DFT results

Formula & Symmetry & System & Method & Result & experimental value \\
\hline
trigonal Cd$_{2}$HgS$_{2}$Te (11-20) & P3m1 & 8.6 Å film & HSEsol & computed direct gap E$_{g}$,dir 1.933 eV & - \\
tetragonal ordered Hf$_{0.25}$Zr$_{0.5}$Ti$_{0.25}$O$_{2}$ & P-42m & $\mathrm{V_{O}}$ (q = 0) (3-fold site), 24-atom cell, from the pure elements & GGA-PBEsol & formation energy E$_{f}$ 5.94 eV & - \\
rock salt VC (001) & - & 18.5 Å film & GGA-PBEsol & computed band gap E$_{g}$ 0.00 eV & bulk VC (NaCl type, Fm-3m): band gap 0 eV (a metal, no gap) \\
monoclinic In$_{3}$PAsSb (010) & Cm & 4.4 Å film & GGA-PBE & surface energy γ 0.35 J m⁻² & - \\